compound, space group, system, method, remark, result
Pb adatom on Ru(101̄0), -, -, PBEsol, the same calculation in r2SCAN+rVV10 missed its lab check on metal adatoms, atomic adsorption energy with respect to the isolated atom (negative means binding) -5.057 eV
amorphous In-Ga mixed oxide with a molar In-to-Ga ratio of 1:2, -, "In atom (bonded to 5 O; 3.90 Å from the defect) at an O vacancy (charge +2; the missing O was bonded to 1 In and 3 Ga; nearest metals Ga at 1.8 Å, Ga at 2.3 Å, In at 2.8 Å, Ga at 3.2 Å and Ga at 3.5 Å)", HSE06 on r2SCAN geometries, "such values missed their lab check, which had only other elements; a learned potential made the glass; the sign means little, as η is near 1", ¹¹⁵In NQCC (C_Q) -181 MHz
regular As-As bond with added Cl near the interface of Al₂O₃ on As-terminated In₀.₅Ga₀.₅As(001), -, "1.2 Å into the In0.5Ga0.5As from interface 1, the upper As-terminated (001) face of In0.5Ga0.5As against Al2O3", TASK, one site in one model; one charge is only metastable; the passivant doesn't stay bonded at the defect; includes a wider rearrangement of the stack; the same calculation in HSE06 missed its lab check, (+2/0) charge transition level above the VBM of In₀.₅Ga₀.₅As -0.69 eV; (+1/0) charge transition level above the VBM of In₀.₅Ga₀.₅As -0.95 eV
4H-carborundum, -, "defect pair of a substitutional sulfur impurity at the carbon site and a substitutional magnesium impurity at the silicon site (SC–MgSi), 4H polytype, charge +1, spin 1/2, on the quasi-cubic site of C and the quasi-cubic site of Si, about C1 symmetry, nucleus: Si with 4 C at 1.85 to 1.90 Å, 1.85 Å from the atom with the most spin", r2SCAN on HSE06 geometries, -, atomic spin population (Voronoi partitioning) -0.001 electrons
interstitial hydrogen in low-density amorphous InGaZnO₄ (4.75 g/cm³), -, "168-atom sample no. 1, Fermi level at the conduction band minimum, against ½H2", HSE06 (relaxed in HSE06), "a learned potential made the glass; the activation energy is too high, to judge by measurements", "E_f + E_m (lowest formation energy, long-range migration barrier), q = +1 0.50 eV"
hafnium zirconate, P1̄, "substitutional cerium impurity at the zirconium site (CeZr), an ordered alloy", DD-RSH-CAM, a further charge may be stable; not checked against measurements, maximum stable charge state 0.00 e; lowest stable defect charge state -1 e
"layered hexagonal AlN co-doped with 25 cat% Zn and 8.33 cat% Mo, held flat", -, "stress-free, one quasi-random Al32Zn12Mo4N48 cell", r²SCAN, "the same calculation in HSE06 missed its lab check; a structure wasn't relaxed in its final electronic state; an electronic state is unsure; a structure has almost no gap, so the k-mesh may be too coarse", calculated E_g (counting any defect levels) 0.0 eV
"Ge(100)-(2×1) with coadsorbed SH and H (one pair per dimer, all SH along one edge of the dimer row)", -, "band of the rock of CH3 bonded to Si (the highest in wavenumber of 3 such; 3 modes per cell) at the reacting site after the step S-H* + SiMe3(NMe2) → S-SiMe3* + HNMe2, 1.3 nm² cell", r2SCAN+rVV10, not checked against measurements; the product may have lower forms, "infrared intensity I_⊥ (per cell, field perpendicular to the surface plane) 90 km/mol"
amorphous In-Zn mixed oxide with a molar In-to-Zn ratio of 1:2, -, "O atom (bonded to 1 In and 3 Zn at 1.97 to 2.16 Å), defect-free, quenched sample 3", LAK on r2SCAN geometries, such values missed their lab check; a learned potential made the glass, ¹⁷O quadrupole coupling C_Q (eQV_zz/h) -1.70 MHz
InAlP₂ (space group P-4m2) in which Zn replaces 6.25% of the Al atoms (6.8×10²⁰ cm⁻³), -, "ordered alloy, periodic array of neutral dopants, at the undoped r2SCAN lattice, no spin-orbit coupling", r²SCAN, not checked against measurements, ε_v − ε_F for the undoped host with a jellium background at matched hole concentration 0.211 eV
amorphous-phase CaMgSi₂O₆, -, "reaction Si-O + NH3 → Si-NH2 + H-O of one molecule with one Si-O bond, at one 1.68 Å bond picked as typical, with the attacked Si bonded to 4 O, and the leaving O to 2 Si and 1 Ca at angles of 89° and 124° to the bond, with the molecule beside it, before it reacts", r2SCAN+rVV10, a learned potential made the glass; other bonds change too, q_Bader(attacked Si) 3.21 e; q_Bader(leaving O) -1.66 e; QTAIM charge of the molecule's N atom -1.28 e; Bader charge on the transferred H atom 0.46 e
monoclinic hafnium(IV) oxide, -, "defect pair of a substitutional silicon impurity at the hafnium site and a substitutional barium impurity at the hafnium site (SiHf–BaHf), in its lowest form at each charge", HSE06, not checked against measurements, "ΔE_f (q = -2, E_F = E_VBM) at a hydrostatic volume change ΔV/V_0 = -1.5% 221 meV; ΔE_f (q = -2, E_F = E_VBM) at a hydrostatic volume change ΔV/V_0 = +1.5% -198 meV; formation enthalpy change of the defect in charge state -2 with -2% equibiaxial strain in the (001) plane, Fermi energy at the valence-band edge 448 meV; formation enthalpy change of the defect in charge state -2 with +2% equibiaxial strain in the (001) plane, Fermi energy at the valence-band edge -417 meV; strain-induced shift in formation energy for charge state q = -2 with E_F at the valence band maximum, uniaxial stress along [100], ε = -1% 152 meV; strain-induced shift in formation energy for charge state q = -2 with E_F at the valence band maximum, uniaxial stress along [100], ε = +1% -162 meV"
cyclo[CH2CH2CH2CH2CH2CH2CH2CH2] adsorbed on Al/Cu-terminated θ-CuAl2(101), -, -, detailed balance with unit sticking on rev-vdW-DF2, this method missed its lab check on binding energies, log10(k_des/s⁻¹) at 200 °C 11.4; log10(k_des/s⁻¹) at 300 °C 12.2; log10(k_des/s⁻¹) at 400 °C 12.7
outward migration of atomic fluorine at the silicon-terminated (011) surface of PtSi, -, "axes b < a < c, the most weakly bound atom of an adsorbed layer of 10.1 F atoms/nm² (8 per cell), with the others left on the surface, from its most stable site up to 2.37 Å deep to that on the surface", r2SCAN+rVV10 on rescaled rev-vdW-DF2 geometries, "not checked against measurements; the layer reconstructs the surface, and other reconstructions may be lower; metastable, as a structure with a displaced host atom lies lower; a lower minimum on the inner side makes the barrier from there higher; the saddle leads to a state with a displaced host atom; the saddle leads to a state with another adatom moved; not the effective barrier, as the route passes a lower minimum that would trap the atom", "saddle-point energy relative to the initial site, ZPE not included 0.23 eV"
niobium disilicide, P6₂22, "dissolved Ru, rich limits set by the pure elements or spontaneous vacancies, ignoring other compounds", optB86b-vdW on r2SCAN geometries, the same calculation in r2SCAN missed its lab check; this route is in doubt, "Q (V_Nb mechanism, equilibrium, Nb-rich, from the most stable site) 8.28 eV; Q (V_Nb mechanism, equilibrium, Si-rich, from the most stable site) 6.68 eV"
Si on Hf's site near the interface of monoclinic HfO2(001) on amorphous SiO2, -, "3.9 Å into the monoclinic HfO2 from interface 1, at a site bonded to 7 O", r²SCAN, one site in one model; shallow levels aren't counted; includes a wider rearrangement of the stack, lowest-energy charge state with the Fermi level at the valence-band maximum of monoclinic HfO₂ 2 e; thermodynamically stable charge q with E_F at E_C of monoclinic HfO₂ -2 e
SiCl adsorbed on Ni-terminated δ-Ni2Si(100) (axes b < a < c) precovered with 3.8 SiCl per nm², -, 1.05 nm² cell, rev-vdW-DF2, -, adsorbate net charge from Bader charge analysis 0.34 e; change in surface work function after adsorption 0.03 eV; ω_max of the adsorbate (harmonic) 512 cm^-1
"amorphous multicomponent oxide with In, Ga and Zn cations in a mole ratio of 1:4:1", -, "O atom (bonded to 1 In, 1 Ga and 1 Zn; 3.41 Å from the defect) at an O vacancy (charge 0; the missing O was bonded to 2 Ga and 1 Zn; nearest metals Ga at 1.6 Å, Zn at 1.7 Å, Ga at 2.2 Å, Ga at 2.6 Å and In at 3.3 Å)", HSE06 on r2SCAN geometries, such values missed their lab check; a learned potential made the glass, ¹⁷O quadrupole coupling C_Q (eQV_zz/h) -4.13 MHz
amorphous-phase WO₃, -, "reaction W-O + H2S → W-SH + H-O of one molecule with one W-O bond, at one 1.7 Å bond picked for a low transition state, with the attacked W bonded to 4 O, and the leaving O to 1 W", transition-state theory on r2SCAN+rVV10, "not checked against measurements; a learned potential made the glass; other bonds change too; its cells are open ones, with large voids; the search is unsure in glasses with a metal; the attacked bond doesn't fully break; no tunnelling or back reaction", "log10 of the reaction rate per bond in s⁻¹ at 400 °C, in equilibrium with the gas at 1 bar 6.5; log10 of the reaction rate per bond in s⁻¹ at 900 °C, in equilibrium with the gas at 1 bar 5.9"
a shorted capacitor of wurtzite Al0.67Sc0.33N (0001) between Ti-ended TiN(111) electrodes, -, "8 cation planes thick, ordered alloy with zigzag chains of the rarer cation, rock-salt TiN strained to fit the film, single domain, with Al in place of the metal of the electrode's first plane at its top interface, polarized away from the top interface", RPBE on r2SCAN+rVV10 geometries, the same calculation in HSE06 missed its lab check; the electrode is strained by up to 5.6%; an interface reacted, Φ_n (P pointing away from the interface) 0.47 eV; n-type SBH (polarization into the interface) 1.55 eV; hole Schottky barrier height with polarization pointing away from the interface 2.48 eV; hole Schottky barrier height with polarization pointing toward the interface 1.40 eV
"loss of one Cl atom from adsorbed MoOCl₄ to the Mo(110) surface, leaving MoOCl₃* and Cl*, at an aluminum precoverage of 14.3 atoms per nm²", -, 1.12 nm² cell, harmonic transition-state theory on r2SCAN+rVV10//rev-vdW-DF2, "the same calculation in rev-vdW-DF2 missed its lab check on clean surfaces' barriers; it may split as it lands; may be too fast, as any rise to the separated fragments isn't counted", log10(k_f/s⁻¹) at 200 °C 8.0; log10(k_f/s⁻¹) at 300 °C 8.8; log10(k_f/s⁻¹) at 400 °C 9.3
amorphous In-Ga-Zn oxide (In:Ga:Zn = 2:1:3), -, "O atom (neighbours Ga at 1.84 Å (which has 4 O), Zn at 1.87 Å (4 O), In at 2.19 Å (6 O); 2.65 Å from the defect) at an O vacancy (charge +2; the missing O was bonded to 2 In and 1 Zn; nearest metals In at 2.3 Å, In at 2.5 Å, Zn at 2.8 Å, Ga at 2.9 Å and Ga at 3.0 Å)", LAK on r2SCAN geometries, such values missed their lab check; a learned potential made the glass, ¹⁷O quadrupole coupling C_Q (eQV_zz/h) 4.82 MHz; EFG tensor asymmetry 0.52
elementary step Ta(CH₃)₃Cl₂* → Ta(CH₂)(CH₃)₂Cl₂* + H* on the Si termination of TaSi₂(101̄2) at 6.5 nm⁻² I precoverage, -, 1.53 nm² cell, rev-vdW-DF2, "this method missed its lab check on clean surfaces' barriers; the surface itself rearranges; the layer rearranges into a higher form than its reference, and a lower one may exist; the search may have missed a lower arrangement of the layer; it binds differently on the clean surface", "change in transition-state energy from the clean surface, with both energies relative to the gas 2.53 eV"
dissociation of adsorbed Al(CH₃)₂Cl into adsorbed Al(CH₃)₂ and Cl on N(CH₃)₂-precovered Al/Sc-terminated Al₃Sc(111) (4.3 N(CH₃)₂/nm²), -, 1.16 nm² cell, optB88-vdW//rev-vdW-DF2, "the same calculation in rev-vdW-DF2 missed its lab check on clean surfaces' barriers; the surface itself rearranges; the layer rearranges into a higher form than its reference, and a lower one may exist; an adsorbed state may be short-lived; the barrier may be far too high, as the path may not begin at the reactant's lowest pose; a lower path, on which other bonds change too, may exist", activation barrier relative to the adsorbed reactant 1.38 eV